Simulation summary

PET-OMat-S (machine-learned potential) gives BaCa2Br6 (P-31m) a volume of 38.1 Å³ per atom.
LDA predicts that Cr2Pd5Pt (I4/mmm) (remark: not the ground state) has a volume of 13.7 Å³ per atom.